Simulation summary

ThPb3 in Pm-3m, (111) surface; r²SCAN (remark: on (111), O next to Th, H to Pb and Th); barrier to splitting adsorbed H2O in r2SCAN 0.68 eV; energy of H2O's fragments side by side in r2SCAN -1.24 eV; transition-state energy for splitting H2O in r2SCAN -0.184 eV
(001) ordered Hf0.8Zr0.2N surface in I4/m; r²SCAN (remark: on (001), O next to Hf, H to Hf and N); barrier to splitting adsorbed H2O in r2SCAN 0.28 eV; transition-state energy for splitting H2O in r2SCAN -0.498 eV
Co2B in I4/mcm, (211) surface; r²SCAN (remark: on (211), next to Co); barrier to splitting adsorbed H2O in r2SCAN 0.85 eV; barrier to splitting gaseous H2O in r2SCAN 0.19 eV; energy of H2O's fragments side by side in r2SCAN -0.93 eV; transition-state energy for splitting H2O in r2SCAN 0.189 eV
(111) L12 AlZr3 surface; r²SCAN (remark: on (111), next to Zr); barrier to splitting adsorbed H2O in r2SCAN 0.15 eV; transition-state energy for splitting H2O in r2SCAN -0.7 eV
(31-1) CoTa2Si2 surface in C2/m; r²SCAN (remark: on (31−1), next to Ta); barrier to splitting adsorbed H2O in r2SCAN 0.40 eV; energy of H2O's fragments side by side in r2SCAN -2.44 eV; transition-state energy for splitting H2O in r2SCAN -0.567 eV
(010) NbHfB3 surface in Cmcm; r²SCAN (remark: on (010), O nearest to Nb, H to B); barrier to splitting adsorbed H2O in r2SCAN 0.11 eV; transition-state energy for splitting H2O in r2SCAN -1.011 eV
(10-10) GaTi2C MAX phase surface in P63/mmc; r²SCAN (remark: on (10−10), O next to Ti, H to Ga and Ti); barrier to splitting adsorbed H2O in r2SCAN 0.35 eV; transition-state energy for splitting H2O in r2SCAN -0.545 eV; energy of H2O's fragments side by side in r2SCAN -2.32 eV
(110) B2 CoHf surface in Pm-3m; r²SCAN (remark: on (110), nearest to Co and Hf); barrier to splitting adsorbed H2O in r2SCAN 0.27 eV; energy of H2O's fragments side by side in r2SCAN -3.28 eV; transition-state energy for splitting H2O in r2SCAN -0.679 eV
(11-20) Ga2Co3Mn3 surface in R3m; r²SCAN (remark: on (11−20), O next to Mn, H to Co); barrier to splitting adsorbed H2O in r2SCAN 0.53 eV; transition-state energy for splitting H2O in r2SCAN -0.001 eV
HfNi3Si2 in C2/m, (100) surface; r²SCAN (remark: on the second side of (100), nearest to Hf and Ni); barrier to splitting adsorbed H2O in r2SCAN 0.33 eV; transition-state energy for splitting H2O in r2SCAN -0.9 eV
(110) InNbHf2 surface in Cmcm; r²SCAN (remark: on (110), next to Hf); barrier to splitting adsorbed H2O in r2SCAN 0.28 eV; transition-state energy for splitting H2O in r2SCAN -0.744 eV
(111) Cu3AsS4 surface in P-43m; r²SCAN (remark: on the Cu3As side of (111), O next to As, H to S); barrier to splitting adsorbed H2O in r2SCAN 1.15 eV; barrier to splitting gaseous H2O in r2SCAN 0.88 eV; energy of H2O's fragments side by side in r2SCAN 0.59 eV; transition-state energy for splitting H2O in r2SCAN 0.884 eV